Computed values

crystal; system; method; remark; result
amorphous Al2O3 with 7.2 OH per nm²; full inhibitor layer of isopropanol (bound by iPrOH + OH* → C3H7O* + H2O), 1.11 nm² cell, 3.6 molecules per nm²; r2SCAN+rVV10; "one patch of a glass that a learned potential made; the slab has a lower form"; "largest pinhole diameter after desorption of the least strongly bound molecule 4.4 Å; fraction of the surface shadowed by the molecules' van der Waals spheres 0.82; D_max of the openings in the layer 1.8 Å; ⟨z_top⟩ of the adsorbed molecules relative to the surface 2.8 Å"
bare W(110); full inhibitor layer of butylphosphonic acid (bound by BuPO3H2 → PC4H10O3* + ½ H2), 1.48 nm² cell, 5.4 molecules per nm²; r2SCAN+rVV10; its electronic state is in doubt; largest pinhole diameter after desorption of the least strongly bound molecule 0.1 Å
methylated a-SiO2 representing SiOCH, with surface densities of 2.8 nm⁻² for Si-CH3 and 1.4 nm⁻² for OH; full inhibitor layer of aniline (bound by aniline → C6H6N* + H*, opening a bond of the surface), A = 1.45 nm², θ = 4.1 molecules nm⁻²; r2SCAN+rVV10; "one patch of a glass that a learned potential made; sensitive to the site; the layer with a gap isn't in its best packing; the slab may have a lower form; this layer may not form"; largest pinhole diameter after desorption of the least strongly bound molecule 3.1 Å
a-HfO2 slab with 6.7 surface OH per nm²; full inhibitor layer of acetic acid (bound by AcOH + OH* → C2H3O2* + H2O), A = 1.19 nm², θ = 6.7 molecules nm⁻²; r2SCAN+rVV10; one patch of a glass that a learned potential made; "largest pinhole diameter after desorption of the least strongly bound molecule 1.4 Å; fraction of the surface shadowed by the molecules' van der Waals spheres 0.95; D_max of the openings in the layer 0.8 Å; ⟨z_top⟩ of the adsorbed molecules relative to the surface 2.2 Å"
a-Ta2O5 slab with 4.7 surface OH per nm²; full inhibitor layer of acetylacetone (enol) (bound by Hacac + OH* → C5H7O2* + H2O), A = 1.27 nm², θ = 3.1 molecules nm⁻²; r2SCAN+rVV10; "one patch of a glass that a learned potential made; the slab has a lower form"; "largest pinhole diameter after desorption of the least strongly bound molecule 5.3 Å; fraction of the surface shadowed by the molecules' van der Waals spheres 0.85; D_max of the openings in the layer 3.1 Å; ⟨z_top⟩ of the adsorbed molecules relative to the surface 3.5 Å"
amorphous MoO3 with 4.1 OH per nm² (a model of molybdenum's native oxide); full inhibitor layer of 3-hexyne (bound by hexyne + H* → C6H11*), 1.46 nm² cell, 2.7 molecules per nm²; r2SCAN+rVV10; one patch of a glass that a learned potential made; "largest pinhole diameter after desorption of the least strongly bound molecule 3.8 Å; fraction of the surface shadowed by the molecules' van der Waals spheres 0.85; D_max of the openings in the layer 2.0 Å; ⟨z_top⟩ of the adsorbed molecules relative to the surface 3.5 Å"
clean Co(0001); full inhibitor layer of 3-hexyne (bound by hexyne → C6H9* + ½ H2), A = 1.47 nm², θ = 3.4 molecules nm⁻²; r2SCAN+rVV10; -; "largest pinhole diameter after desorption of the least strongly bound molecule 3.6 Å; fraction of the surface shadowed by the molecules' van der Waals spheres 0.96; D_max of the openings in the layer 1.3 Å; ⟨z_top⟩ of the adsorbed molecules relative to the surface 5.0 Å"
bare Ru(0001); full inhibitor layer of phenylphosphonic acid (bound by PhPO3H2 → PC6H6O3* + ½ H2), 1.57 nm² cell, 1.9 molecules per nm²; r2SCAN+rVV10; -; "largest pinhole diameter after desorption of the least strongly bound molecule 6.7 Å; fraction of the surface shadowed by the molecules' van der Waals spheres 0.87; D_max of the openings in the layer 1.6 Å; ⟨z_top⟩ of the adsorbed molecules relative to the surface 4.5 Å"
bare Cu(111); full inhibitor layer of 1,3-dimethylimidazol-2-ylidene (bound by IMe → C5H7N2* + ½ H2), 1.48 nm² cell, 3.4 molecules per nm²; r2SCAN+rVV10; -; "largest pinhole diameter after desorption of the least strongly bound molecule 2.2 Å; fraction of the surface shadowed by the molecules' van der Waals spheres 0.92; D_max of the openings in the layer 1.2 Å; ⟨z_top⟩ of the adsorbed molecules relative to the surface 5.3 Å"
clean Pt(111); full inhibitor layer of 3-hexyne (bound by hexyne → C6H9* + ½ H2), A = 1.67 nm², θ = 3.0 molecules nm⁻²; r2SCAN+rVV10; -; "largest pinhole diameter after desorption of the least strongly bound molecule 3.7 Å; fraction of the surface shadowed by the molecules' van der Waals spheres 0.93; D_max of the openings in the layer 1.5 Å; ⟨z_top⟩ of the adsorbed molecules relative to the surface 4.7 Å"
amorphous Si3N4 with 4.3×10¹⁴ cm⁻² NH2 and 4.3×10¹⁴ cm⁻² NH; full inhibitor layer of chlorotrimethylsilane (bound by SiMe3Cl + H* → SiC3H9* + HCl), A = 1.16 nm², θ = 2.6 molecules nm⁻²; r2SCAN+rVV10; "one patch of a glass that a learned potential made; the full layer is unfavourable at 200 °C and 100 Pa; the slab has a lower form; this layer may not form"; "largest pinhole diameter after desorption of the least strongly bound molecule 4.4 Å; fraction of the surface shadowed by the molecules' van der Waals spheres 0.77; D_max of the openings in the layer 3.9 Å; ⟨z_top⟩ of the adsorbed molecules relative to the surface 3.5 Å"
clean Mo(110); full inhibitor layer of butyltrihydroxysilane (bound by Si(nBu)(OH)3 → SiC4H11O3* + ½ H2), A = 1.54 nm², θ = 5.2 molecules nm⁻²; r2SCAN+rVV10; "its electronic state is in doubt; other bonds change too"; largest pinhole diameter after desorption of the least strongly bound molecule 0.1 Å